Relaxed structures from a DFT study of Cu on Ga's site at the Ga core of the Lomer edge dislocation in GaAs (F-43m)

They can include metastable forms and reference structures, such as a clean host or a free molecule. Learned potentials proposed many of the starting structures, and made any amorphous part.

The defect in the dipole's cell (As280CuGa279), relaxed in r2SCAN:
560
Lattice="19.9079 -20.1493 -2.0116 19.9108 20.1493 1.9971 0 0 16.0337" pbc="T T T"
Ga 19.962 -17.998 -0.011
As 22.058 -16.566 -0.016
As 18.078 -16.51 -0.011
Ga 24.441 -12.286 -0.021
Ga 20.447 -12.25 -0.013
Ga 16.55 -12.139 -0.01
Ga 12.633 -11.975 -0.007
As 26.513 -10.882 -0.015
As 18.535 -10.752 -0.011
As 22.457 -10.814 -0.013
As 10.616 -10.67 -0.005
As 14.64 -10.674 -0.009
Ga 8.624 -6.672 -0.001
Ga 12.604 -6.671 -0.008
Ga 16.507 -6.559 -0.009
Ga 20.374 -6.474 -0.01
Ga 24.378 -6.468 -0.011
Ga 28.469 -6.386 -0.013
Ga 32.584 -6.386 -0.012
As 10.615 -5.366 -0.005
As 6.721 -5.221 -0.002
As 14.509 -5.22 -0.007
As 18.361 -5.033 -0.008
As 22.32 -5.022 -0.009
As 26.358 -4.975 -0.011
As 34.694 -4.975 -0.011
As 30.526 -4.858 -0.011
Ga 9.394 -1.232 -0.005
Ga 11.831 -1.233 -0.004
Ga 5.566 -0.808 -0.005
Ga 15.662 -0.808 -0.003
Ga 1.549 -0.733 -0.002
Ga 19.682 -0.733 -0.005
Ga 23.725 -0.695 -0.008
Ga 37.328 -0.695 -0.015
Ga 27.819 -0.622 -0.01
Ga 33.235 -0.621 -0.013
As 10.626 3.122 1.9
Ga 8.592 7.692 1.938
Ga 12.651 7.699 1.95
As 19.557 -19.399 1.993
Ga 18.297 -15.094 1.993
Ga 22.27 -15.141 1.988
As 20.334 -13.674 1.991
As 24.359 -13.744 1.984
As 16.479 -13.516 1.995
Ga 18.539 -9.359 1.993
Ga 22.461 -9.369 1.991
Ga 26.501 -9.399 1.986
Ga 10.616 -9.328 2
Ga 14.634 -9.329 1.995
As 8.605 -8.014 2.002
As 12.626 -8.014 1.997
As 16.583 -7.929 1.995
As 20.476 -7.898 1.994
As 24.466 -7.927 1.993
As 28.514 -7.881 1.991
Ga 10.61 -4.033 1.999
Ga 6.835 -3.858 2.003
Ga 14.392 -3.856 1.996
Ga 18.162 -3.619 1.996
Ga 22.13 -3.592 1.995
Ga 26.222 -3.521 1.994
Ga 34.832 -3.521 1.993
Ga 30.527 -3.366 1.992
As 8.789 -2.517 1.995
As 12.436 -2.519 2
As 5.115 -2.207 1.997
As 16.114 -2.207 1.998
As 20.049 -2.141 1.997
As 24.059 -2.114 1.996
As 36.993 -2.114 1.99
As 28.224 -2.023 1.994
As 32.83 -2.023 1.992
Ga 8.265 1.925 1.992
Ga 12.966 1.919 2.009
Ga 4.088 2.111 1.994
Ga 17.147 2.108 2
Ga 21.181 2.15 1.999
Ga 25.126 2.207 1.997
Ga 35.928 2.209 1.988
Ga 28.792 2.683 1.994
Ga 32.261 2.683 1.992
As 6.277 3.462 1.977
As 14.958 3.454 1.993
As 19.085 3.58 2.001
As 23.064 3.638 1.999
As 26.769 3.935 1.995
As 34.284 3.935 1.99
As 30.527 4.28 1.993
Ga 16.702 7.862 1.998
Ga 20.696 7.897 2.001
Ga 24.593 8.009 1.998
Ga 28.51 8.173 1.994
As 10.618 9.225 1.994
As 14.633 9.271 2.005
As 18.686 9.333 2.003
As 22.607 9.395 1.999
As 26.503 9.474 1.997
Ga 24.634 13.589 1.998
Ga 16.766 13.681 2.002
Ga 20.768 13.674 2
As 18.823 15.127 1.999
As 22.78 15.115 1.997
Ga 10.62 4.607 3.938
Ga 19.956 -18 3.998
As 22.05 -16.565 3.994
As 18.076 -16.509 3.997
Ga 20.449 -12.251 3.995
Ga 24.442 -12.292 3.99
Ga 16.551 -12.14 3.998
Ga 12.633 -11.975 4.002
As 26.518 -10.891 3.991
As 18.537 -10.753 3.997
As 22.461 -10.816 3.994
As 10.616 -10.67 4.004
As 14.64 -10.675 3.999
Ga 8.624 -6.672 4.007
Ga 12.604 -6.672 4
Ga 16.508 -6.56 3.999
Ga 20.375 -6.475 3.998
Ga 24.38 -6.469 3.997
Ga 28.47 -6.387 3.995
Ga 32.582 -6.387 3.996
As 10.614 -5.366 4.002
As 6.72 -5.222 4.006
As 14.509 -5.222 4
As 18.362 -5.033 4
As 22.321 -5.023 4
As 26.359 -4.976 3.998
As 34.693 -4.977 3.997
As 30.526 -4.858 3.997
Ga 9.393 -1.242 4.004
Ga 11.83 -1.246 4.004
Ga 5.557 -0.817 4.002
Ga 15.673 -0.818 4.005
Ga 1.548 -0.734 4.004
Ga 19.687 -0.735 4.002
Ga 23.727 -0.696 4
Ga 37.327 -0.695 3.994
Ga 27.82 -0.622 3.998
Ga 33.235 -0.621 3.996
As 7.75 0.525 3.987
As 13.482 0.517 4.006
As 3.682 0.702 3.997
As 17.552 0.697 4.002
As 21.585 0.749 4.002
As 25.623 0.82 4.001
As 35.431 0.821 3.993
As 29.283 1.345 3.998
As 31.771 1.345 3.996
Ga 6.423 4.901 3.983
Ga 14.81 4.897 3.994
Ga 18.871 5.006 4.003
Ga 22.845 5.054 4.003
Ga 26.678 5.307 3.999
Ga 34.375 5.308 3.994
Ga 30.527 5.58 3.997
As 8.591 6.207 3.977
As 12.646 6.209 3.986
As 16.783 6.402 4.005
As 20.808 6.473 4.005
As 24.664 6.632 4.002
As 28.517 6.84 3.999
As 32.537 6.84 3.995
Ga 10.618 10.73 3.99
Ga 14.644 10.753 4.004
Ga 18.682 10.778 4.006
Ga 22.604 10.789 4.004
Ga 26.508 10.819 4.002
As 16.679 12.223 4.008
As 20.666 12.249 4.004
As 24.558 12.218 4.002
As 12.629 12.268 4.004
Ga 22.979 16.529 4
Ga 19.014 16.558 4.003
As 21.094 18.009 3.998
As 19.555 -19.4 6.002
Ga 18.297 -15.094 6.002
Ga 22.267 -15.143 6
As 20.334 -13.673 6
As 24.355 -13.743 5.998
As 16.479 -13.516 6.003
Ga 18.54 -9.36 6.001
Ga 22.464 -9.371 5.999
Ga 26.506 -9.405 5.999
Ga 10.615 -9.328 6.008
Ga 14.634 -9.329 6.003
As 8.604 -8.015 6.011
As 12.626 -8.014 6.005
As 16.584 -7.93 6.003
As 20.478 -7.9 6.002
As 24.47 -7.931 6
As 28.514 -7.882 6.001
Ga 10.61 -4.037 6.007
Ga 6.832 -3.862 6.012
Ga 14.395 -3.861 6.004
Ga 18.166 -3.622 6.005
Ga 22.131 -3.592 6.003
Ga 26.223 -3.521 6.002
Ga 34.831 -3.522 6.001
Ga 30.527 -3.366 6.001
As 8.787 -2.522 6.005
As 12.438 -2.524 6.011
As 5.113 -2.211 6.006
As 16.116 -2.212 6.009
As 20.05 -2.142 6.006
As 24.06 -2.115 6.004
As 36.992 -2.114 5.998
As 28.224 -2.023 6.003
As 32.829 -2.023 6
Ga 8.196 1.902 5.997
Ga 13.032 1.898 6.008
Ga 4.066 2.099 6.005
Ga 17.167 2.096 6.008
Ga 21.185 2.148 6.007
Ga 25.127 2.207 6.006
Ga 35.926 2.208 5.997
Ga 28.793 2.683 6.002
Ga 32.26 2.683 6
As 10.616 3.1 5.995
As 6.25 3.462 5.998
As 14.981 3.457 6.011
As 19.09 3.582 6.01
As 23.066 3.639 6.008
As 26.769 3.935 6.004
As 34.283 3.935 5.999
As 30.526 4.28 6.001
Ga 8.607 7.701 5.99
Ga 12.629 7.701 5.998
Ga 16.699 7.855 6.008
Ga 20.693 7.896 6.009
Ga 24.591 8.009 6.006
Ga 28.51 8.173 6.003
As 10.617 9.234 6.004
As 14.625 9.259 6.008
As 18.68 9.33 6.01
As 22.605 9.395 6.008
As 26.502 9.473 6.006
Ga 24.634 13.587 6.007
Ga 16.764 13.68 6.011
Ga 20.767 13.673 6.008
As 18.822 15.126 6.008
As 22.779 15.114 6.004
Ga 19.956 -18 8.007
As 22.049 -16.565 8.005
As 18.076 -16.509 8.006
Ga 20.448 -12.251 8.005
Ga 24.442 -12.292 8.006
Ga 16.551 -12.14 8.007
Ga 12.633 -11.975 8.01
As 26.517 -10.89 8.007
As 18.537 -10.753 8.006
As 22.461 -10.816 8.004
As 10.616 -10.67 8.012
As 14.64 -10.675 8.008
Ga 8.623 -6.673 8.015
Ga 12.605 -6.673 8.008
Ga 16.509 -6.561 8.007
Ga 20.376 -6.476 8.006
Ga 24.38 -6.469 8.004
Ga 28.47 -6.387 8.007
Ga 32.582 -6.387 8.008
As 10.615 -5.367 8.012
As 6.719 -5.224 8.015
As 14.51 -5.223 8.009
As 18.363 -5.035 8.009
As 22.321 -5.023 8.006
As 26.359 -4.976 8.006
As 34.692 -4.977 8.005
As 30.526 -4.858 8.006
Ga 9.394 -1.248 8.012
Ga 11.83 -1.25 8.013
Ga 5.55 -0.822 8.012
Ga 15.678 -0.823 8.014
Ga 1.543 -0.738 8.014
Ga 19.689 -0.738 8.011
Ga 23.727 -0.696 8.009
Ga 37.325 -0.696 8.002
Ga 27.82 -0.622 8.007
Ga 33.234 -0.621 8.004
As 7.748 0.52 8.005
As 13.48 0.517 8.022
As 3.677 0.698 8.011
As 17.554 0.696 8.015
As 21.585 0.749 8.011
As 25.623 0.82 8.01
As 35.43 0.821 8.001
As 29.282 1.346 8.006
As 31.77 1.345 8.005
Ga 10.616 4.627 8.013
Ga 6.413 4.9 8.009
Ga 14.818 4.897 8.018
Ga 18.874 5.004 8.015
Ga 22.845 5.054 8.012
Ga 26.678 5.307 8.008
Ga 34.375 5.308 8.003
Ga 30.527 5.58 8.005
As 8.585 6.207 8.009
As 12.647 6.207 8.018
As 16.785 6.403 8.018
As 20.807 6.473 8.014
As 24.663 6.632 8.01
As 28.516 6.84 8.007
As 32.537 6.84 8.003
Ga 10.617 10.732 8.013
Ga 14.637 10.743 8.016
Ga 18.678 10.776 8.015
Ga 22.602 10.788 8.012
Ga 26.507 10.819 8.01
As 16.673 12.217 8.014
As 20.663 12.248 8.012
As 24.557 12.218 8.01
As 12.629 12.267 8.014
Ga 22.976 16.525 8.009
Ga 19.013 16.558 8.01
As 21.093 18.009 8.006
As 19.555 -19.4 10.012
Ga 18.297 -15.094 10.011
Ga 22.269 -15.141 10.011
As 20.334 -13.673 10.009
As 24.357 -13.744 10.011
As 16.478 -13.516 10.012
Ga 18.538 -9.359 10.01
Ga 22.461 -9.369 10.009
Ga 26.499 -9.396 10.011
Ga 10.615 -9.328 10.016
Ga 14.634 -9.33 10.011
As 8.605 -8.014 10.019
As 12.626 -8.014 10.013
As 16.583 -7.93 10.012
As 20.476 -7.898 10.01
As 24.464 -7.925 10.007
As 28.514 -7.881 10.011
Ga 10.611 -4.037 10.016
Ga 6.831 -3.862 10.021
Ga 14.395 -3.861 10.012
Ga 18.165 -3.623 10.013
Ga 22.131 -3.593 10.012
Ga 26.222 -3.521 10.01
Ga 34.831 -3.522 10.009
Ga 30.527 -3.366 10.01
As 8.787 -2.522 10.014
As 12.439 -2.524 10.021
As 5.112 -2.213 10.017
As 16.116 -2.212 10.019
As 20.049 -2.141 10.016
As 24.059 -2.114 10.013
As 36.991 -2.114 10.006
As 28.224 -2.023 10.011
As 32.829 -2.023 10.008
Ga 8.195 1.9 10.018
Ga 13.031 1.899 10.029
Ga 4.064 2.098 10.018
Ga 17.165 2.098 10.021
Ga 21.185 2.148 10.016
Ga 25.127 2.207 10.014
Ga 35.926 2.208 10.005
Ga 28.792 2.683 10.01
Ga 32.26 2.683 10.009
As 10.614 3.1 10.033
As 6.249 3.461 10.017
As 14.98 3.458 10.029
As 19.09 3.582 10.021
As 23.066 3.638 10.017
As 26.769 3.935 10.012
As 34.283 3.935 10.007
As 30.526 4.28 10.01
Ga 8.605 7.702 10.029
Ga 12.627 7.7 10.037
Ga 16.698 7.855 10.025
Ga 20.693 7.896 10.019
Ga 24.591 8.009 10.015
Ga 28.51 8.173 10.011
As 10.616 9.234 10.023
As 14.624 9.257 10.024
As 18.68 9.33 10.02
As 22.604 9.395 10.017
As 26.502 9.473 10.014
Ga 24.632 13.586 10.015
Ga 16.763 13.679 10.017
Ga 20.765 13.672 10.016
As 18.821 15.126 10.014
As 22.778 15.113 10.013
Ga 19.96 -17.999 12.015
As 22.055 -16.567 12.014
As 18.077 -16.51 12.015
Ga 24.439 -12.285 12.016
Ga 20.446 -12.25 12.014
Ga 16.549 -12.139 12.016
Ga 12.633 -11.975 12.019
As 26.509 -10.878 12.01
As 18.534 -10.752 12.015
As 22.456 -10.814 12.012
As 10.616 -10.67 12.02
As 14.639 -10.675 12.016
Ga 8.624 -6.672 12.024
Ga 12.604 -6.672 12.017
Ga 16.507 -6.56 12.015
Ga 20.374 -6.475 12.015
Ga 24.379 -6.468 12.013
Ga 28.469 -6.386 12.016
Ga 32.584 -6.386 12.017
As 10.615 -5.366 12.022
As 6.72 -5.222 12.025
As 14.509 -5.221 12.019
As 18.362 -5.033 12.018
As 22.32 -5.022 12.016
As 26.358 -4.975 12.014
As 34.694 -4.975 12.014
As 30.526 -4.858 12.014
Ga 9.394 -1.243 12.021
Ga 11.831 -1.243 12.021
Ga 5.554 -0.818 12.02
Ga 15.671 -0.818 12.022
Ga 1.545 -0.735 12.024
Ga 19.684 -0.735 12.021
Ga 23.725 -0.696 12.017
Ga 37.326 -0.695 12.01
Ga 27.819 -0.622 12.015
Ga 33.234 -0.621 12.013
As 7.746 0.519 12.021
As 13.479 0.523 12.039
As 3.679 0.699 12.025
As 17.548 0.7 12.029
As 21.583 0.749 12.021
As 25.622 0.82 12.018
As 35.43 0.821 12.01
As 29.282 1.345 12.014
As 31.77 1.345 12.013
Ga 6.42 4.9 12.033
Ga 14.807 4.898 12.043
Ga 18.87 5.006 12.027
Ga 22.845 5.054 12.021
Ga 26.678 5.307 12.017
Ga 34.375 5.308 12.011
Ga 30.527 5.58 12.014
As 8.586 6.209 12.041
As 16.781 6.402 12.031
As 20.807 6.473 12.024
As 24.663 6.632 12.019
As 28.516 6.84 12.016
As 32.536 6.84 12.012
Ga 10.617 10.729 12.037
Ga 14.642 10.75 12.029
Ga 18.681 10.778 12.024
Ga 22.603 10.789 12.021
Ga 26.508 10.819 12.018
As 16.677 12.221 12.021
As 20.665 12.249 12.021
As 24.558 12.218 12.019
As 12.629 12.268 12.024
Ga 22.974 16.526 12.017
Ga 19.012 16.557 12.019
As 21.091 18.007 12.017
Ga 10.611 4.607 12.088
As 12.64 6.206 12.051
As 19.558 -19.399 14.019
Ga 18.295 -15.093 14.018
Ga 22.268 -15.137 14.015
As 20.33 -13.673 14.017
As 24.352 -13.746 14.013
As 16.476 -13.516 14.02
Ga 18.538 -9.359 14.019
Ga 22.46 -9.368 14.016
Ga 26.496 -9.397 14.016
Ga 10.616 -9.328 14.025
Ga 14.634 -9.329 14.02
As 8.605 -8.014 14.028
As 12.626 -8.014 14.022
As 16.583 -7.929 14.02
As 20.475 -7.898 14.019
As 24.463 -7.924 14.018
As 28.513 -7.88 14.018
Ga 10.612 -4.033 14.026
Ga 6.835 -3.857 14.029
Ga 14.391 -3.857 14.021
Ga 18.161 -3.62 14.022
Ga 22.129 -3.592 14.021
Ga 26.221 -3.521 14.019
Ga 34.832 -3.521 14.018
Ga 30.527 -3.366 14.018
As 8.79 -2.518 14.024
As 12.437 -2.518 14.03
As 5.115 -2.208 14.027
As 16.113 -2.207 14.028
As 20.048 -2.14 14.024
As 24.058 -2.114 14.021
As 36.992 -2.114 14.015
As 28.223 -2.023 14.02
As 32.829 -2.023 14.017
Ga 8.261 1.921 14.017
Ga 12.961 1.922 14.033
Ga 4.084 2.11 14.026
Ga 17.142 2.109 14.032
Ga 21.179 2.15 14.025
Ga 25.125 2.207 14.023
Ga 35.927 2.208 14.014
Ga 28.792 2.683 14.019
Ga 32.26 2.683 14.017
As 6.273 3.458 14.034
As 19.082 3.581 14.03
As 23.063 3.638 14.025
As 26.768 3.935 14.021
As 34.283 3.935 14.016
As 30.526 4.28 14.018
Ga 16.7 7.861 14.036
Ga 20.695 7.897 14.028
Ga 24.592 8.009 14.023
Ga 28.51 8.174 14.02
As 10.616 9.225 14.034
As 14.629 9.266 14.03
As 18.684 9.332 14.028
As 22.606 9.396 14.025
As 26.503 9.474 14.022
Ga 24.633 13.588 14.024
Ga 16.765 13.681 14.026
Ga 20.768 13.674 14.025
As 18.822 15.127 14.023
As 22.779 15.115 14.023
As 10.603 3.121 14.128
As 14.952 3.459 14.05
Ga 8.583 7.698 14.077
Ga 12.642 7.691 14.089
As 7.752 0.537 16.022
As 13.477 0.534 16.038
As 3.683 0.702 16.028
As 17.547 0.701 16.032
As 21.583 0.749 16.028
As 25.622 0.82 16.027
As 35.432 0.821 16.018
As 29.282 1.345 16.023
As 31.77 1.345 16.021
Cu 10.616 4.657 16.029
Ga 14.772 4.95 16.039
Ga 6.459 4.952 16.021
Ga 18.873 5.01 16.033
Ga 22.847 5.054 16.029
Ga 26.679 5.307 16.025
Ga 34.374 5.308 16.019
Ga 30.527 5.579 16.022
As 8.65 6.161 16.018
As 12.582 6.161 16.044
As 16.788 6.401 16.035
As 20.811 6.473 16.031
As 24.665 6.633 16.027
As 28.517 6.84 16.024
As 32.536 6.84 16.02
Ga 10.618 10.73 16.03
Ga 14.647 10.752 16.032
Ga 18.682 10.779 16.032
Ga 22.604 10.789 16.029
Ga 26.508 10.82 16.027
As 16.679 12.224 16.031
As 24.559 12.219 16.027
As 12.63 12.269 16.031
As 20.666 12.25 16.029
Ga 22.979 16.53 16.027
Ga 19.013 16.558 16.028
As 21.093 18.008 16.025
